First-principles data

HSE06 gives sodium vanadium jarosite (NaV3(SO4)2(OH)6) a calculated electronic band gap of 3.1 eV.

HSE06 gives Bi2CdCoO6 [P1] a calculated minimum vertical gap between the valence and conduction bands of 1.92 eV and a calculated electronic band gap Eg with SOC included of 1.77 eV.